First-principles data

Compound  Functional  Remark  Result
tetragonal HgI2 (001)/tetragonal Ca4P2O (001) junction  r2SCAN+rVV10  -  interface separation energy 0.617 J/m2; minimum distance across the interface d_min 3.23 Å; interface dipole potential step ΔV 1.56 eV
Pnma NiSi(001) on C2/c Y2MoO6(110)  r2SCAN+rVV10  this method failed a lab check: work of separation  interface separation energy 1.02 J/m2